HfNiAg in I4mm was studied in DFT-r2SCAN, where its resistivity times mean free path, ρλ (in the basal plane) equals 14.40 10⁻¹⁶ Ω m² and its resistivity times mean free path, ρλ (along c) equals 21.07 10⁻¹⁶ Ω m².
Within DFT-PBEsol, CaAuSi in P4/nmm is found to have a resistivity times mean free path, ρλ (in the basal plane) of 13.51 10⁻¹⁶ Ω m², a resistivity times mean free path, ρλ (along c) of 27.94 10⁻¹⁶ Ω m², a Poisson's ratio (Hill average) of 0.291, a longitudinal speed of sound in a polycrystal of 3.997 km/s, a transverse speed of sound in a polycrystal of 2.170 km/s and an elastic Debye temperature of 260.8 K.
LaV<sub>2</sub>Si<sub>2</sub>C in P4/mmm was studied in DFT-PBEsol, where its resistivity times mean free path, ρλ (in the basal plane) equals 14.23 10⁻¹⁶ Ω m², its resistivity times mean free path, ρλ (along c) equals 34.61 10⁻¹⁶ Ω m², its Poisson's ratio (Hill average) equals 0.210, its longitudinal speed of sound in a polycrystal equals 7.435 km/s, its transverse speed of sound in a polycrystal equals 4.504 km/s and its elastic Debye temperature equals 600.3 K.
Within DFT-r2SCAN, Ba<sub>2</sub>AuSi in R3m is found to have a resistivity times mean free path, ρλ (in the basal plane) of 23.94 10⁻¹⁶ Ω m² and a resistivity times mean free path, ρλ (along c) of 83.56 10⁻¹⁶ Ω m².
Within DFT-PBEsol, TiPd<sub>2</sub>Zn in P4/mmm is found to have a resistivity times mean free path, ρλ (in the basal plane) of 8.422 10⁻¹⁶ Ω m² and a resistivity times mean free path, ρλ (along c) of 21.23 10⁻¹⁶ Ω m².
Within DFT-PBEsol, Ir<sub>3</sub>Ga<sub>2</sub>Al in P4/mmm is found to have a resistivity times mean free path, ρλ (in the basal plane) of 20.91 10⁻¹⁶ Ω m², a resistivity times mean free path, ρλ (along c) of 22.05 10⁻¹⁶ Ω m², a Poisson's ratio (Hill average) of 0.365, a longitudinal speed of sound in a polycrystal of 4.766 km/s, a transverse speed of sound in a polycrystal of 2.199 km/s and an elastic Debye temperature of 308.7 K.
Li<sub>2</sub>Cu in I4/mmm (with the lattice vectors of Ag<sub>2</sub>Cu) was studied in DFT-PBEsol, where its resistivity times mean free path, ρλ (in the basal plane) equals 8.706 10⁻¹⁶ Ω m² and its resistivity times mean free path, ρλ (along c) equals 12.13 10⁻¹⁶ Ω m².
Within DFT-r2SCAN, ScRhGa in P-6m2 is found to have a resistivity times mean free path, ρλ (in the basal plane) of 8.905 10⁻¹⁶ Ω m² and a resistivity times mean free path, ρλ (along c) of 29.10 10⁻¹⁶ Ω m².
Ti2Te in I4/mmm was studied in DFT-r2SCAN, where its resistivity times mean free path, ρλ (in the basal plane) equals 13.05 10⁻¹⁶ Ω m² and its resistivity times mean free path, ρλ (along c) equals 10.38 10⁻¹⁶ Ω m².
Zn<sub>3</sub>Ga in R-3m was studied in DFT-PBEsol, where its resistivity times mean free path, ρλ (in the basal plane) equals 6.143 10⁻¹⁶ Ω m² and its resistivity times mean free path, ρλ (along c) equals 8.542 10⁻¹⁶ Ω m².
Within DFT-PBEsol, MgYCu2Si2 in P-3m1 is found to have a resistivity times mean free path, ρλ (in the basal plane) of 15.32 10⁻¹⁶ Ω m², a resistivity times mean free path, ρλ (along c) of 11.69 10⁻¹⁶ Ω m², a Poisson's ratio (Hill average) of 0.229, a longitudinal speed of sound in a polycrystal of 6.141 km/s, a transverse speed of sound in a polycrystal of 3.641 km/s and an elastic Debye temperature of 475.9 K.
Ir<sub>2</sub>CuAl in P4mm was studied in DFT-r2SCAN, where its resistivity times mean free path, ρλ (in the basal plane) equals 6.526 10⁻¹⁶ Ω m² and its resistivity times mean free path, ρλ (along c) equals 40.67 10⁻¹⁶ Ω m².
ZrAg<sub>2</sub> in I4/mmm was studied in DFT-PBEsol, where its resistivity times mean free path, ρλ (in the basal plane) equals 24.22 10⁻¹⁶ Ω m² and its resistivity times mean free path, ρλ (along c) equals 68.70 10⁻¹⁶ Ω m².
W2IrRu in P4/mmm was studied in DFT-r2SCAN, where its resistivity times mean free path, ρλ (in the basal plane) equals 5.058 10⁻¹⁶ Ω m² and its resistivity times mean free path, ρλ (along c) equals 10.87 10⁻¹⁶ Ω m².
TaWMo<sub>4</sub> in P-3m1 was studied in DFT-PBEsol, where its resistivity times mean free path, ρλ (in the basal plane) equals 8.025 10⁻¹⁶ Ω m², its resistivity times mean free path, ρλ (along c) equals 7.068 10⁻¹⁶ Ω m², its Poisson's ratio (Hill average) equals 0.303, its longitudinal speed of sound in a polycrystal equals 5.800 km/s, its transverse speed of sound in a polycrystal equals 3.082 km/s and its elastic Debye temperature equals 409.4 K.
ScHfN<sub>2</sub> in R-3m was studied in DFT-r2SCAN, where its resistivity times mean free path, ρλ (in the basal plane) equals 10.51 10⁻¹⁶ Ω m², its resistivity times mean free path, ρλ (along c) equals 10.29 10⁻¹⁶ Ω m² and its energy relative to the P4/mmm structure equals 3.10 meV/atom.